DFT results

formula & symmetry & system & theory & result & experimental value \\
\hline
orthorhombic perovskite RuCaO$_3$ & - & bands: r2scan, kelvin: 600 & r²SCAN+DMFT on the frontier bands at 600 K, paramagnetic & E$_g$ from paramagnetic frontier-band DMFT 0.0 eV & RuCaO3 (Pnma): band gap 0 eV (a metal, no gap) \\
monoclinic Ru$_2$O$_5$ & C2/c & bands: r2scan, kelvin: 600 & r²SCAN+DMFT on the frontier bands at 600 K, paramagnetic & E$_g$ from paramagnetic frontier-band DMFT 0.0 eV & - \\
CuB4O7 & Cmcm & bands: r2scan, kelvin: 600 & r²SCAN+DMFT on the frontier bands at 600 K, paramagnetic & E$_g$ from paramagnetic frontier-band DMFT 5.0 eV; single-axis long-lived local moment of the paramagnetic phase with the frontier bands treated in DMFT 1 Bohr magnetons & - \\